First-principles data

W (wolfram) (Im3̄m, #229), substitutional La impurity (La(W)) / PBEsol on r2SCAN geometries (remark: not checked against measurements; may not be converged with the cell's size) / solution energy (against bulk La) 3.72 eV